Simulation summary

| formula | space group | system | method | remark | result |
|---|---|---|---|---|---|
| ScMnAsO | P4/nmm | neutral missing manganese atom (VMn), 32-atom simulation cell | PBEsol | doubtful | total spin magnetic moment of the cell 11.25 Bohr magnetons |
| NiWO4 | P2/c | C substituting for O (next to 2 Ni and 1 W), 1 in 16 | r2SCAN | not the ground state | total spin magnetic moment of the cell 8 Bohr magnetons; maximum atom-resolved spin moment 1.678 Bohr magnetons |
| Ba2Lu2O5 | Ima2 | neutral missing barium atom (VBa), 36-atom simulation cell | HSE06 | doubtful | total spin magnetic moment of the cell 2 Bohr magnetons |
| spinel nickel germanate | - | chlorine dopant on an oxygen site (ClO), 1/32 substitution | r2SCAN+rVV10 | - | total spin magnetic moment of the cell 31 Bohr magnetons; maximum atom-resolved spin moment 1.678 Bohr magnetons |
| ZnC4H2O4 | C2/c | phosphorus dopant on a carbon site (PC) (next to 1 H), 1/16 substitution | PBEsol | - | total spin magnetic moment of the cell 1 Bohr magnetons; maximum atom-resolved spin moment 0.135 Bohr magnetons |
| cubic strontium titanium oxide | Pm-3m | zinc dopant on a titanium site (ZnTi), 1/8 substitution | r2SCAN+rVV10 | doubtful: the moment doesn't fit the electron count, so bands are partly filled on this k-mesh | total spin magnetic moment of the cell 1.407 Bohr magnetons; maximum atom-resolved spin moment 0.165 Bohr magnetons |
| Rb2AgCrCl6 | R-3 | selenium dopant on a chlorine site (SeCl), 1/18 substitution | PBEsol | - | total spin magnetic moment of the cell 8 Bohr magnetons; maximum atom-resolved spin moment 2.775 Bohr magnetons |
| RuCoPbO6 | P312 | neutral lead interstitial (Pb_i), 27-atom simulation cell | HSE06 | - | total spin magnetic moment of the cell 7 Bohr magnetons; maximum atom-resolved spin moment 1.575 Bohr magnetons |